Calculated properties

Task: estimate the PBE0-D3(BJ) on r²SCAN+rVV10 geometries result for one HF molecule in a-GeS2 (at one cell's bottleneck, in a ring of 8 Ge and 8 S atoms, centred 2.41 Å from the nearest atom of the undisturbed glass, closest contact H to S 1.97 Å) (remark: not checked against measurements; a learned potential made the glass).
Answer: activation energy for permeation, from the gas phase to the top of the easiest path through the glass 0.05 eV and percolation barrier for diffusion through the glass, measured from the deepest site 0.45 eV

Q: What does PBE0-D3(BJ) on r²SCAN+rVV10 geometries give for one triplet O2 molecule in a-HfAl2O5 (at one cell's bottleneck, in a ring of 6 Al, 1 Hf and 7 O atoms, centred 1.85 Å from the nearest atom of the undisturbed glass, closest contact O to O 2.13 Å) (remark: not checked against measurements; a learned potential made the glass; bonds of the glass change; the search can miss sites where the gas takes an electron or reacts; for the intact gas, which may also react with the glass; the gas is partly an ion, which semilocal DFT favours; some of the gas's spin passes to the glass; one of the path's saddles is unconfirmed, so the barrier may be too low; a lower path may be missing)?
A: The activation energy for permeation, from the gas phase to the top of the easiest path through the glass is 5.22 eV and the percolation barrier for diffusion through the glass, measured from the deepest site is 3.24 eV.

Task: estimate the r²SCAN on r²SCAN+rVV10 geometries result for one H2O molecule in a-Y2Si2O7 (at one cell's bottleneck, in a ring of 3 Y, 3 Si and 6 O atoms, centred 1.95 Å from the nearest atom of the undisturbed glass, closest contact H to O 1.47 Å) (remark: not checked against measurements; a learned potential made the glass; for the intact gas, which may also react with the glass; a lower path may be missing).
Answer: activation energy for permeation, from the gas phase to the top of the easiest path through the glass 1.12 eV and percolation barrier for diffusion through the glass, measured from the deepest site 2.31 eV